Simulation summary

- Ga_Hf near the a-HfO₂/a-InGaZn₄O₇ interface, 5-coordinated site (all O) in amorphous HfO₂, 0.7 Å away from interface 1: r²SCAN (remark: one site in one model; a metastable level in HSE06; the glass itself may hold the carrier; involves a charge at which the stack's own anions bond to each other; the same calculation in HSE06 missed its lab check) ε(+1/0) − E_VBM, a-InGaZn₄O₇ 0.35 eV
- Ag_i near the a-Al₂O₃/a-InGaZn₄O₇ interface, on the amorphous InGaZn₄O₇ side of interface 1 at 0.1 Å, 4 O neighbours in the +3 state and 4 O + 1 Zn in the +1 state: HISS (remark: one site in one model; the glass itself may hold the carrier; not converged with the cell's size; its depth differs with its charge) ε(+3/+2) − E_VBM, a-InGaZn₄O₇ 0.87 eV